DFT results

Calculations on polar orthorhombic (Pca21) Hf0.5Zr0.5O2 with Sn on 6.25% of the cation sites (clamped to the polar phase's (111) plane at -2% biaxial strain, in its own lowest orientation, one quasi-random Hf15Zr15Sn2O64 cell) with r2SCAN (remark: not checked against measurements) yield an energy relative to the polar orthorhombic Pca2_1 film of -0.4 meV per formula unit.